Calculated properties

Pt5CdAs (No. 123), crystal structure from r2SCAN; DFT-r2SCAN; ballistic-limit conductance per cross-sectional area, current crossing the (001) plane 0.457 ×10¹⁵ S/m²; ballistic-limit conductance per cross-sectional area, current crossing the (100) plane 0.476 ×10¹⁵ S/m²; ballistic-limit conductance per cross-sectional area, current crossing the (110) plane 0.479 ×10¹⁵ S/m²; ballistic-limit conductance per cross-sectional area, current crossing the (101) plane 0.490 ×10¹⁵ S/m²; ballistic-limit conductance per cross-sectional area, current crossing the (111) plane 0.488 ×10¹⁵ S/m²